DFT results

r2SCAN+rVV10 run on Ce-substituted Pca2₁ ZrO2, 12.5% of cation sites, ε = 0% (biaxial), (111) film, Zr28Ce4O64 SQS supercell, uniform P reversal along the tetragonal-mediated path finished: V/N_cation at the transition state = 34.82 Å^3, calculated VBM–CBM gap (at the transition state) = 2.49 eV
r2SCAN+rVV10 run on Al/P co-doped tetragonal Hf0.5Zr0.5O2 (P42/nmc) with 6.25% Al and 6.25% P on the cation sites, fully relaxed Hf14Zr14Al2P2O64 supercell, one special quasi-random structure (remark: the tetragonal cell is distorted, and is tetragonal only on average) finished: volume per cation site = 33.09 Å^3